Calculated properties

ordered FeGa₀.₂Al₀.₈(101) surface (P4/mmm), 8.4 Å thick by DFT-PBEsol => average nearest-neighbor distance 2.411 Å, distance between the top and bottom atomic planes of the slab 7.723 Å, minimum distance between any two atoms 2.352 Å
VSnS₂Se₂ (Pm) by r2SCAN+D3(BJ) (remark: doubtful) => ΔEf -0.66 eV atom⁻¹
Y₂VO₅ (C2/c), N dopant on an O site (N_O) (site 2 of 5), 1/20 substitution by SCAN+rVV10 (remark: doubtful) => calculated largest energy gap near the Fermi level 2.502 eV
YNbSe₄ (I4₁/a) by PET-OMAD-S (machine-learned potential) => ΔEf -1.00 eV atom⁻¹
Hf2Ti2GeSi7 (C2), As substituting for Ge, 1 in 4 by vdW-DF3-opt2 (remark: doubtful: it includes the strain energy of another functional's geometry) => ΔE_sub -0.37 eV
Hf6GaSb2 (P-62m), Bi substituting for Sb, 1 in 6 by DFT-r2SCAN => density of states within about 0.4 eV of the Fermi energy 0.351 states/eV per atom
NiPSe3 (C2/m) by DFT-HSE06 (remark: not the ground state; doubtful: it includes the strain energy of another functional's geometry) => ΔEf -0.42 eV atom⁻¹
LaSc2NO2 (P-3m1), (11-20) surface, 6.4 Å film by DFT-r2SCAN => average nearest-neighbor distance 2.129 Å, distance between the top and bottom atomic planes of the slab 5.452 Å, minimum distance between any two atoms 2.012 Å
nine-layer rhombohedral barium ruthenate, F dopant on an O site (F_O) (site 2 of 2), 1/18 substitution by DFT-PBEsol => ΔE_sub -0.68 eV
Rb₂CdF₂Cl₂ (I4/mmm) by DFT-r2SCAN => ΔEf -2.38 eV atom⁻¹
CaMgIn (I4/mmm), Ag dopant on a Mg site (Ag_Mg), 1/10 substitution by DFT-PBEsol => ΔE_sub -0.19 eV
BaMgAuZn(112̄0) surface (R3m), 7.0 Å thick by HSE12s+SOC => calculated electronic band gap 0.00 eV
ordered In₀.₅Ga₀.₅AlO₃(001) surface (C2/c), 10.4 Å thick by DFT-HSE06 => average nearest-neighbor distance 1.831 Å, distance between the top and bottom atomic planes of the slab 9.398 Å, minimum distance between any two atoms 1.729 Å
NbWS₃Se (Pm) by r2SCAN+D3(BJ)+SOC => density of states within about 0.4 eV of the Fermi energy 0.398 states/eV per atom
CaMgGe (Pnma), (001) surface, 8.3 Å film by DFT-HSE06 => electron affinity χ 2.41 eV
HfFe₂Ge(110) surface (Fm3̄m), 12.5 Å thick by DFT-r2SCAN (remark: doubtful: the run may have ended in a false, metastable or unconverged electronic or spin state) => largest on-site spin moment 2.614 Bohr magnetons
HfTa2Ge2 (P4/mbm) by DFT-HSE06 => density of states within about 0.2 eV of the Fermi energy 0.176 states/eV per atom
Cu₂AlS₃ (Cc), Pb dopant on an Al site (Pb_Al), 1/6 substitution by DFT-r2SCAN => density of states within about 0.4 eV of the Fermi energy 0.476 states/eV per atom
MoCo4Pt (F-43m) by r2SCAN-L (remark: doubtful) => density of states within about 0.4 eV of the Fermi energy 1.308 states/eV per atom, electron spin polarization in an energy window around EF -50.53 %, largest on-site spin moment 1.564 Bohr magnetons
AgCu₂Al₂(100) surface (P4/mbm), 10.7 Å thick by OFR2 => density of states within about 0.2 eV of the Fermi energy 0.237 states/eV per atom
CaSn₂ (R3̄m) by DFT (LDA) => density of states within about 0.2 eV of the Fermi energy 0.203 states/eV per atom, mean Fermi velocity ⟨vF⟩ 4.782 10⁵ m/s
aluminum monoxycarbide (I4̄2d), S dopant on an O site (S_O), 1/8 substitution by DFT (LDA) (remark: doubtful: it includes the strain energy of another functional's geometry) => ΔE_sub 4.38 eV
TaNb5W2 (I4/mmm), (100) surface, 6.9 Å film by DFT-r2SCAN => average nearest-neighbor distance 2.759 Å, distance between the top and bottom atomic planes of the slab 4.583 Å, minimum distance between any two atoms 2.696 Å
Ru₃CuAl₆ (Amm2) by DFT-r2SCAN => density of states within about 0.4 eV of the Fermi energy 0.324 states/eV per atom